First-principles data

[r2SCAN+rVV10 with HSE06 band edges] tetragonal MgF2 (100)/orthorhombic TlI (010) heterojunction (remark: this method missed its lab check): CBM of the film relative to the substrate = 1.64 eV
[r2SCAN+rVV10 with HSE06 band edges] tetragonal HfO2 (001)/orthorhombic BiInO3 (110) heterojunction (remark: this method missed its lab check): CBM of the film relative to the substrate = 1.81 eV
[r2SCAN+rVV10 with HSE06 band edges] cubic PbTe (100)/tetragonal GeO2 (100) heterojunction (remark: this method missed its lab check): CBM of the film relative to the substrate = 0.55 eV
[r2SCAN+rVV10 with HSE06 band edges] orthorhombic SrH2 (011)/cubic PbS (100) heterojunction (remark: this method missed its lab check): CBM of the film relative to the substrate = 2.01 eV
[r2SCAN+rVV10 with HSE06 band edges] monoclinic SrBi2O4 (100)/trigonal SrMg2Bi2 (0001) heterojunction (remark: this method missed its lab check): CBM of the film relative to the substrate = -0.18 eV
[r2SCAN+rVV10 with HSE06 band edges] SiC (110) (F-43m)/β-PbF2 (110) heterojunction (remark: this method missed its lab check): CBM of the film relative to the substrate = 0.36 eV
[r2SCAN+rVV10 with HSE06 band edges] cubic PbSe (111)/corundum-type Mg4Nb2O9 (0001) heterojunction (remark: this method missed its lab check): CBM of the film relative to the substrate = -1.43 eV
[r2SCAN+rVV10 with HSE06 band edges] orthorhombic Ca2SnO4 (010)/tetragonal Bi2O2Se (112) heterojunction: CBM of the film relative to the substrate = 0.95 eV
[r2SCAN+rVV10 with HSE06 band edges] P42/nmc HfO2(101) on Fm-3m PbF2(111) (remark: this method missed its lab check): CBM of the film relative to the substrate = 0.96 eV
[r2SCAN+rVV10 with HSE06 band edges] tetragonal TlInSe2 (211)/monoclinic Ga2O3 (100) heterojunction (remark: this method missed its lab check): CBM of the film relative to the substrate = -0.01 eV
[r2SCAN+rVV10 with HSE06 band edges] cubic CdSe (110)/cubic CdS (110) heterojunction (remark: this method missed its lab check): CBM of the film relative to the substrate = -0.16 eV
[r2SCAN+rVV10 with HSE06 band edges] tetragonal CuAlSe2 (110)/rhombohedral BiAlO3 (11-20) heterojunction: CBM of the film relative to the substrate = 1.29 eV